formula & symmetry & system & method & energy relative to the unstrained structure [meV atom⁻¹] & half-trace of the in-plane stress tensor (compression negative) [GPa] \\
\hline
MgZn3S4 & P3m1 & -1.5% biaxial strain in the (0001) plane & PBEsol & 4.030 & -2.185 \\